Calculated properties

molecular N2 at an interstitial site in a-InGaZnO4 with a reduced density of 4.75 g/cm³, adjacent to a void, where the 0 charge state is an intact N2 molecule with one N coordinated to no cation and the other to Zn at 2.30 Å, E_F at the conduction band edge, with respect to gaseous N2 / DFT-r2SCAN (remark: a learned potential made the glass; not checked against measurements; without dispersion; one site in one model) / formation energy (charge 0) -0.28 eV
NHN* on Mo(111) / optB88-vdW//rev-vdW-DF2 (remark: the same calculation in rev-vdW-DF2 missed its lab check) / formation energy (against NH3(g) and H2(g)) 0.29 eV
N_O defect in a-In-Zn-O (In/Zn = 1/1), at an O site with original In–O bond lengths of 2.08, 2.12 and 2.15 Å, E_F at the CBM, referenced to ½N2 and ½O2 / HISS (remark: a learned potential made the glass; not checked against measurements, and a related check on crystals missed; a single hole may be bound too weakly; one site in one model; may include the glass's own relaxation) / formation energy (charge 0) 4.51 eV
SiCl* on Si-terminated tetragonal MoSi2(112) precovered with 7.3 Si*/nm², surface cell area 1.24 nm² / r2SCAN+rVV10//rev-vdW-DF2 (remark: the same calculation in rev-vdW-DF2 missed its lab check on clean surfaces; the surface itself rearranges; the layer rearranges into a lower form than its reference; the search may have missed a lower arrangement of the layer) / formation energy (against SiH4(g), HCl(g) and H2(g)) -1.13 eV / change in adsorption energy from the clean surface (positive if weaker) 0.00 eV
iPr-amd adsorbed on Ni/Si-terminated NiSi(010) (axes b < a < c), iPr-amd: N,N'-diisopropylacetamidinate / r2SCAN+rVV10//rev-vdW-DF2 (remark: the same calculation in rev-vdW-DF2 missed its lab check) / formation energy (against CH4(g), NH3(g) and H2(g)) 5.04 eV
an O vacancy in amorphous In-Zn oxide (In:Zn = 1:3), mean over sites, Fermi level at the conduction band minimum, against ½O2 / DD-PBE0 (remark: a learned potential made the glass; not checked against measurements) / formation energy (charge +2) 3.47 eV
HfB2 (hafnium diboride) (P6/mmm, no. 191), Va_Hf⁰ / DFT-r2SCAN (remark: not checked against measurements; may not be converged with the cell's size) / formation energy (against bulk Hf) 4.62 eV
a Ga vacancy near the interface of Al2O3 on GaN(0001), 4.2 Å into the GaN from interface 2, the N face, (000-1), of GaN against Al2O3, at a site bonded to 4 N, Fermi level at the VBM of GaN, against α-Ga / DFT-r2SCAN (remark: one site in one model; the defect moves or rebonds away from this site; includes a wider rearrangement of the stack; not converged with the cell's size; not checked against measurements) / formation energy (charge +3) 6.51 eV / formation energy (charge +2) 7.19 eV
NH2 adsorbed on the (111) face of rhodium with an existing adlayer of 1.3 acac/nm², 1.57 nm² cell, acac: acetylacetonate / RPBE//rev-vdW-DF2 (remark: the same calculation in rev-vdW-DF2 missed its lab check on clean surfaces) / formation energy (against NH3(g) and H2(g)) 0.11 eV
F_O in amorphous In-Ga-Zn-O (In:Ga:Zn = 2:3:1), at an O site with original In–O bond lengths of 2.05, 2.08 and 2.11 Å, E_F at the CBM, referenced to ½F2 and ½O2 / HISS (remark: a learned potential made the glass; not checked against measurements; one site in one model) / formation energy (charge +1) -1.06 eV
CH2C adsorbed on Si-terminated HfSi(210) (axes b < c < a) / rev-vdW-DF2 (remark: this method missed its lab check) / formation energy (against CH4(g) and H2(g)) 2.07 eV
a-Ga-Zn-O (Ga:Zn = 1:1) containing an O_i defect, at a site where it rests at charge 0 as a peroxide ion, with O bonded to Zn at 1.99 Å, Ga at 2.01 Å, and O bonded to Ga at 1.89 Å, Fermi level at the conduction band minimum, against ½O2 / DFT-r2SCAN (remark: a learned potential made the glass; not checked against measurements, and a related check on crystals missed; a single hole may be bound too weakly; one site in one model; includes a lasting rearrangement of the glass) / formation energy (charge -1) -0.23 eV